We ran r²SCAN on ZrTiRh (P4/nmm) and found that its formation energy per atom is -0.60 eV per atom.